[r²SCAN] Cu5 Se3 Tl1 (P42/mnm): crystallographic density D_x = 7.74 g/cm^3, signed distance to the hull of all other phases (positive above) = 33 meV/atom, E_coh = 3.43 eV/atom